Simulation summary

Al4P2AsSb (Cm) (on the lattice of Ga4P2AsSb) was studied in DFT (r2SCAN), where its Θ_D (elastic) equals 425.0 K.
Within DFT (r2SCAN), AlGa2N3 (P3m1) is found to have a Θ_D (elastic) of 707.7 K.
NbVN2 (Pmm2) was studied in DFT (PBE), where its Θ_D (elastic) equals 854.2 K.
InGa3Al2P6 (Pm) was studied in SevenNet-l3i5 (machine-learned potential), where its Θ_D (elastic) equals 390.1 K.
anduoite (ruthenium diarsenide) was studied in RPBE, where its Θ_D (elastic) equals 454.6 K.
In experiments on SiC (3C, F-43m), the Debye temperature is 1200 K (quoted as acoustic-phonon Debye temperature, approximate). 8H-silicon carbide (P63mc) (initial structure: P63mc) was studied in DFT (r2SCAN), where its Θ_D (elastic) equals 1196 K.
Within PET-OMAD-S (machine-learned potential), In6P2As3Sb (Cm) is found to have a Θ_D (elastic) of 234.7 K.
Ga4P2AsSb (Pmm2) was studied in GFN1-xTB (tight binding), where its Θ_D (elastic) equals 292.5 K.
BeHgZn2S4 (P3m1) was studied in DFT (PBE), where its Θ_D (elastic) equals 300.0 K.
YGa3N4 (Pm-3m) (on the lattice of ScGa3N4) was studied in DFT (PBE), where its Θ_D (elastic) equals 664.2 K.
TiSiC2 (P-4m2) was studied in DFT (PBE), where its Θ_D (elastic) equals 616.8 K.
LuSc2F9 (Cmmm) was studied in DFT (PBEsol), where its Θ_D (elastic) equals 432.3 K.